First-principles data

Calculations on Ni₅GeAs [P4/mmm] with PBEsol yield a bulk modulus of 198 GPa.

With PBEsol, we obtain for Mg₂ZnIn [Cmmm] a bulk modulus of 49 GPa.